According to r²SCAN-D4//ωB97X-D3(BJ), the gas-phase dissociative ionization e⁻ + GeH2Ph → GeHPh⁺ + H + 2 e⁻ (remark: not checked against measurements) has a thermodynamic threshold energy at 0 K of 10.28 eV. At the PBE0-D3(BJ)//ωB97X-D3(BJ) level, the gas-phase dissociative ionization e⁻ + InMe2Ph → InMe2⁺ + Ph + 2 e⁻ (remark: not checked against measurements) shows a thermodynamic threshold energy at 0 K of 8.86 eV. At the B2GP-PLYP-D3(BJ)//ωB97X-D3(BJ) level, the gas-phase dissociative ionization e⁻ + Rh(CO)2(NO) → Rh(CO)2⁺ + NO + 2 e⁻ (remark: not checked against measurements; a ground state's spin is unsure) shows a thermodynamic threshold energy at 0 K of 10.18 eV. At the PBE0-D3(BJ)//ωB97X-D3(BJ) level, the gas-phase dissociative ionization e⁻ + RhH(OAc)2 → Rh(OAc)2 + H⁺ + 2 e⁻ (remark: not checked against measurements) shows a thermodynamic threshold energy at 0 K of 16.10 eV. At the r²SCAN-D4//ωB97X-D3(BJ) level, the gas-phase dissociative ionization e⁻ + MoFCl → MoF + Cl⁺ + 2 e⁻ (remark: not checked against measurements) shows a thermodynamic threshold energy at 0 K of 17.10 eV. At the B2GP-PLYP-D3(BJ)//ωB97X-D3(BJ) level, the gas-phase dissociative electron attachment e⁻ + TiF4(NCMe) → TiF3(NCMe) + F⁻ (NCMe: acetonitrile) (remark: not checked against measurements) shows a thermodynamic threshold energy at 0 K of 2.03 eV. At the ωB97M-V//ωB97X-D3(BJ) level, the gas-phase dissociative electron attachment e⁻ + AcOtBu → (CH3)3COCO⁻ + CH3 (parent molecule: tert-butyl acetate) (remark: not checked against measurements) shows a thermodynamic threshold energy at 0 K of 2.65 eV. At the B2GP-PLYP-D3(BJ)//ωB97X-D3(BJ) level, the gas-phase dissociative ionization e⁻ + TiF2(NMe2) → TiF(NMe2) + F⁺ + 2 e⁻ (remark: not checked against measurements) shows a thermodynamic threshold energy at 0 K of 23.93 eV. At the r²SCAN-D4//ωB97X-D3(BJ) level, the gas-phase ion-pair formation e⁻ + FeCpCl(CO)2 → FeCl(CO)2⁺ + Cp⁻ + e⁻ (remark: not checked against measurements) shows a thermodynamic threshold energy at 0 K of 9.64 eV. At the ωB97M-V//ωB97X-D3(BJ) level, the gas-phase dissociative electron attachment e⁻ + RuH(CO)4 → RuH(CO)3⁻ + CO (remark: not checked against measurements) shows a thermodynamic threshold energy at 0 K of -0.69 eV. At the PBE0-D3(BJ)//ωB97X-D3(BJ) level, the gas-phase dissociative electron attachment e⁻ + PCl2(NHMe) → PCl2 + NHMe⁻ (remark: not checked against measurements) shows a thermodynamic threshold energy at 0 K of 2.91 eV. At the CCSD(T)//ωB97X-D3(BJ) level, the gas-phase dissociative ionization e⁻ + TaMe5 → TaMe4⁺ + CH3 + 2 e⁻ (remark: not checked against measurements) shows a thermodynamic threshold energy at 0 K of 8.15 eV. At the CCSD(T)//ωB97X-D3(BJ) level, the gas-phase ion-pair formation e⁻ + AlH(NEtMe2) → Al(NEtMe2)⁺ + H⁻ + e⁻ (remark: not checked against measurements) shows a thermodynamic threshold energy at 0 K of 7.01 eV. At the r²SCAN-D4//ωB97X-D3(BJ) level, the electron-induced loss of a singly charged fluorine cation from gas-phase ClF5 leaving neutral ClF4 and 2 free electrons (remark: not checked against measurements) shows a thermodynamic threshold energy at 0 K of 19.24 eV. At the B2GP-PLYP-D3(BJ)//ωB97X-D3(BJ) level, the gas-phase ion-pair formation e⁻ + MoO2EtCl → MoO2Cl⁻ + C2H5⁺ + e⁻ (remark: not checked against measurements; a ground state's spin is unsure) shows a thermodynamic threshold energy at 0 K of 8.77 eV. According to r²SCAN-D4//ωB97X-D3(BJ), the gas-phase dissociative electron attachment e⁻ + NHCl2 → NHCl⁻ + Cl (remark: not checked against measurements) has a thermodynamic threshold energy at 0 K of 0.82 eV. According to PBE0-D3(BJ)//ωB97X-D3(BJ), the gas-phase dissociative ionization e⁻ + PH2(NH2) → PH2⁺ + NH2 + 2 e⁻ (remark: not checked against measurements) has a thermodynamic threshold energy at 0 K of 13.12 eV. At the PBE0-D3(BJ)//ωB97X-D3(BJ) level, the gas-phase dissociative ionization e⁻ + Ta(NEt)Cl3 → Ta(NEt)Cl2⁺ + Cl + 2 e⁻ (remark: not checked against measurements) shows a thermodynamic threshold energy at 0 K of 12.60 eV. At the B2GP-PLYP-D3(BJ)//ωB97X-D3(BJ) level, the gas-phase ion-pair formation e⁻ + IrOI → IrO⁺ + I⁻ + e⁻ (remark: not checked against measurements; a ground state's spin is unsure) shows a thermodynamic threshold energy at 0 K of 9.44 eV. At the B2GP-PLYP-D3(BJ)//ωB97X-D3(BJ) level, the gas-phase dissociative ionization e⁻ + FeCpCl(CO) → FeCp(CO)⁺ + Cl + 2 e⁻ (remark: not checked against measurements; a ground state's spin is unsure) shows a thermodynamic threshold energy at 0 K of 10.39 eV. According to PBE0-D3(BJ)//ωB97X-D3(BJ), the gas-phase ion-pair formation e⁻ + Ga(allyl)Me2 → Ga(allyl)Me⁺ + CH3⁻ + e⁻ (remark: not checked against measurements) has a thermodynamic threshold energy at 0 K of 9.08 eV. At the PBE0-D3(BJ)//ωB97X-D3(BJ) level, dissociative electron attachment to gas-phase GaH3 yielding GaH2⁻ + H (remark: not checked against measurements) shows a thermodynamic threshold energy at 0 K of 2.16 eV. At the PBE0-D3(BJ)//ωB97X-D3(BJ) level, the gas-phase dissociative ionization e⁻ + SiF3(SMe) → SiF3 + SMe⁺ + 2 e⁻ (remark: not checked against measurements) shows a thermodynamic threshold energy at 0 K of 12.99 eV. At the r²SCAN-D4//ωB97X-D3(BJ) level, dissociative electron attachment to gas-phase Ge2H6 yielding GeH2(GeH3)⁻ + H (remark: not checked against measurements) shows a thermodynamic threshold energy at 0 K of 1.33 eV. At the PBE0-D3(BJ)//ωB97X-D3(BJ) level, dissociative electron attachment to gas-phase CrO2Cl(NH2) yielding CrOCl(NH2)⁻ + O (remark: not checked against measurements; the double hybrid and the other functionals disagree) shows a thermodynamic threshold energy at 0 K of 1.97 eV. According to PBE0-D3(BJ)//ωB97X-D3(BJ), the gas-phase dissociative ionization e⁻ + IrCp(CO)(OH2) → IrCp(CO)⁺ + H2O + 2 e⁻ (remark: not checked against measurements) has a thermodynamic threshold energy at 0 K of 7.74 eV. According to PBE0-D3(BJ)//ωB97X-D3(BJ), the gas-phase dissociative ionization e⁻ + tBuCHO → tBu + HCO⁺ + 2 e⁻ (parent molecule: 2,2-dimethylpropanal) has a thermodynamic threshold energy at 0 K of 11.66 eV. According to r²SCAN-D4//ωB97X-D3(BJ), Cl⁻ production by DEA to gas-phase AlCl(NH3) with Al(NH3) as the neutral fragment (remark: not checked against measurements; a structure keeps a stray imaginary mode) has a thermodynamic threshold energy at 0 K of 1.52 eV. At the B2GP-PLYP-D3(BJ)//ωB97X-D3(BJ) level, the gas-phase dissociative electron attachment e⁻ + MgCp(NCO) → Mg(NCO) + Cp⁻ (remark: not checked against measurements) shows a thermodynamic threshold energy at 0 K of 1.77 eV. At the ωB97M-V//ωB97X-D3(BJ) level, the fragmentation of an isolated C2H5I molecule into CH2I⁻ and CH3 upon electron attachment (parent molecule: iodoethane) (remark: not checked against measurements) shows a thermodynamic threshold energy at 0 K of 2.70 eV. At the CCSD(T)//ωB97X-D3(BJ) level, Bi⁺ production in the gas phase through e⁻ + BiF → Bi⁺ + F + 2e⁻ (remark: not checked against measurements; an atom's spin-orbit lowering may be too small) shows a thermodynamic threshold energy at 0 K of 11.16 eV. At the PBE0-D3(BJ)//ωB97X-D3(BJ) level, the gas-phase dissociative electron attachment e⁻ + Ni(dmap) → Ni⁻ + dmap (dmap: 1-dimethylamino-2-propoxo) (remark: not checked against measurements; the double hybrid and the other functionals disagree) shows a thermodynamic threshold energy at 0 K of 2.41 eV.